First-principles data

| compound | symmetry | theory | bulk modulus [GPa] |
|---|---|---|---|
| Rb₂K₃AgO₂Te | Pmm2 | MACE-MPA-0 (machine-learned potential) | 22 |
| Ir₄Ni | I4/m | DFT (PBEsol) | 356 |
| La₂CuAgPt₄Zn₄ | P2/m | SevenNet-0 (machine-learned potential) | 129 |
| GdRhH₆ | R-3m | SevenNet-0 (machine-learned potential) | 64 |